Formula & Symmetry & Method & Rigidity modulus [GPa] & Modulus of elasticity [GPa] \\
\hline
Be₂Si & Fm3̄m, cubic & r2SCAN & 60 & 150 \\
Pt₃In₂Se₂ & R3̄m, rhombohedral & r2SCAN & 13 & 38 \\
YNi2InO7 & P4122 & r²SCAN+U & 115 & 292 \\
AgRh₂Ir₃Sb₄Te₈ & P3̄, trigonal & r²SCAN+rVV10 & 65 & 163 \\
Si₁₆C₁₅N & I4̄3m, cubic & r2SCAN & 187 & 441 \\
K₂AgAuTe₂ & C2/m, monoclinic & r2SCAN & 5 & 12 \\
Cs₃AlBi₂ & P2₁/c, monoclinic & r²SCAN+rVV10 & 6 & 15 \\
TlBiSe₂ & P4/mmm, tetragonal & r²SCAN+rVV10 & 22 & 59 \\
LiNiRhSb & P4/nmm, tetragonal & PBEsol & 40 & 110 \\
Sr₃Ti₃O₈ & Pmma, orthorhombic & r2SCAN & 88 & 221 \\
ZrO(O₂) & P2₁/m, monoclinic & r2SCAN & 43 & 105 \\
CsAgCuNbTe₄ & Ama2, orthorhombic & r2SCAN & 6 & 17 \\
SrNb₂V₂O₁₁ & Cc, monoclinic & r2SCAN & 39 & 96 \\
Re₄Al₃ & I4/mmm, tetragonal & r2SCAN & 92 & 244 \\
Mo₂CF₂ & P3̄m1, trigonal & r²SCAN+D4 & 53 & 135 \\
ZnGa₂GeAs₄ & I4̄, tetragonal & r²SCAN+rVV10 & 46 & 114 \\
Li₄Al₃NbO₈ & P6₃/mmc, hexagonal & r2SCAN & 112 & 273 \\
Pt4Cu3Ge & I4/mmm & r2SCAN & 63 & 171 \\
Ba3Ca4Ru & C2/m & r2SCAN & 8 & 19 \\
La₂Cu₂O₅ & P1̄, triclinic & r²SCAN+U & 64 & 167 \\
Zr₂CoGa₈ & P4/mmm, tetragonal & r2SCAN & 52 & 136 \\
Sc₃Zr₂N₅ & I4/mmm, tetragonal & r²SCAN+rVV10 & 181 & 434 \\
Zr4N4SeBr2 & R-3m & r²SCAN+D4 & 30 & 78 \\
FeNiBe2 & P4/mmm & r2SCAN & 104 & 259 \\